Compound; Symmetry; System; Method; Remark; Result
adsorbed AlHBr₂ on Al/Sc-terminated Al₃Sc(111); -; -; RPBE//rev-vdW-DF2; "the same calculation in rev-vdW-DF2 missed its lab check on binding energies; some starts fell apart, so it may be short-lived"; "harmonic free energy of adsorption at 10 Pa (200 °C) 0.22 eV; harmonic free energy of adsorption at 10 Pa (300 °C) 0.47 eV; harmonic free energy of adsorption at 10 Pa (400 °C) 0.72 eV"
MFM capacitor at 0 V (ferroelectric: tetragonal P4mm BaTiO₃ (001), both electrodes: Ir (001)); -; 17 cation planes thick, ending in TiO2, fcc Ir strained to fit the film, abrupt single-domain model; PBEsol on r2SCAN+rVV10 geometries; "the same calculation in HSE06 missed its lab check; carriers spilled into the film in r2SCAN+rVV10, so barriers and fields reflect a pinned band edge, not the interface"; "electron barrier (interface that the polarization points away from) 0.25 eV; electron barrier (interface that the polarization points toward) -0.33 eV; hole barrier (interface that the polarization points away from) 1.55 eV; hole barrier (interface that the polarization points toward) 2.14 eV"
transition state 2 of the aqueous-phase Si(OSiH₃)F₂-OSiH₃ + HF reaction (Si–O scission, cluster model of SiO₂); -; "no further explicit waters, etchant at 1 mol/L, associative path; at this point: Si-O breaks"; ωB97M-V/SMD//B3LYP-D4; -; "Si-O Wiberg bond order (bond to the leaving group) 0.21; intrinsic atomic orbital charge on the central Si 2.08 e; intrinsic atomic orbital charge on the leaving O -0.84 e"
gas-phase dissociative electron attachment e⁻ + PtMe2 → PtMe + CH3⁻; -; -; PBE0-D3(BJ)//ωB97X-D3(BJ); "not checked against measurements; includes a large, rough spin-orbit shift"; thermochemical threshold energy at 0 K 2.74 eV
amorphous oxide with a metal composition of In:Ga:Zn = 2:2:1; -; "Ga atom (bonded to 4 O; 2.96 Å from the defect) at interstitial H (charge +1; as a hydroxyl; nearest metals In at 2.3 Å, In at 2.6 Å, In at 2.7 Å, In at 2.7 Å and Ga at 3.0 Å)"; HSE06 on r2SCAN geometries; "such values missed their lab check; a learned potential made the glass; includes a lasting rearrangement of the glass"; quadrupole coupling C_Q of ⁷¹Ga 20.2 MHz
bare W(110) surface; -; WOCl4 adsorbed, surface cell area 1.13 nm²; transition-state theory on optB88-vdW//r2SCAN+rVV10; "not checked against measurements; the adsorbed molecule has a nearly broken bond"; "Arrhenius activation energy of molecular desorption (250 °C) 4.49 eV; log10 of the rate constant of molecular desorption in s⁻¹ (150 °C) -35.4; log10 of the rate constant of molecular desorption in s⁻¹ (250 °C) -25.1; log10 of the rate constant of molecular desorption in s⁻¹ (350 °C) -18.2; log10 of the rate constant of molecular desorption in s⁻¹ (450 °C) -13.2"
hexagonal osmium (Os); P6₃/mmc, #194; freestanding (0001) thin film (t = 3.02 nm), 14 monolayers; RPBE on rescaled r2SCAN geometries; -; density of states at the Fermi level 0.666 states/(eV atom)
α-quartz silicon(IV) oxide; P3₂21, #154; substitutional Ga impurity at the Si site adjacent to a substitutional P impurity at the Si site, q = 0, point group C1; DFT-r2SCAN; -; "mean distance from P to 4 O neighbours (for the defect's P) 1.533 Å; net spin moment 0 μB"
cubic titanium(III) nitride (TiN); Fm-3m, #225; Au diffusion via vacancies, N-site substitutional–vacancy pair, vacancy also on the N site; optB86b-vdW on r2SCAN geometries; not checked against measurements; solute-vacancy binding energy (positive if they attract) 0.04 eV
MoOI adsorbed on Mo(110) precovered with 10.7 O per nm²; -; 1.12 nm² cell; optB88-vdW//rev-vdW-DF2; "the same calculation in rev-vdW-DF2 missed its lab check on clean surfaces; the layer rearranges into a higher form than its reference, and a lower one may exist; the layer has a lower arrangement that the search missed"; "adsorption energy (negative if bound) -4.64 eV; change in adsorption energy from the clean surface (positive if weaker) 1.80 eV"
monoclinic ordered In₀.₁₂₅Al₀.₈₇₅N; Cm, #8; substitutional H impurity at the N site, ordered alloy, Wyckoff position 4b coordinated by 3 Al and 1 In atoms at 1.92 Å on average; DD-RSH-CAM; -; "distance from the H atom to its nearest neighbour, In (charge +2) 1.99 Å; displacement of the H atom from the lattice site (charge +2) 0.10 Å; distance from the H atom to its nearest neighbour, Al (charge 0) 1.66 Å; displacement of the H atom from the lattice site (charge 0) 1.31 Å; distance from the H atom to its nearest neighbour, Al (charge -1) 1.66 Å; displacement of the H atom from the lattice site (charge -1) 1.44 Å"
dissociation of adsorbed CH₃NCH₂ into CH₂NCH₂* and H* on Si-terminated t-WSi₂(112) (tetragonal); -; -; rev-vdW-DF2; -; "C-H distance in the transition state (breaking bond) 1.60 Å; magnitude of the transition state's imaginary frequency (rigid slab) 677 cm-1; net Bader charge on the adsorbate in the transition state -1.35 e; zero-point correction to the forward barrier -0.15 eV"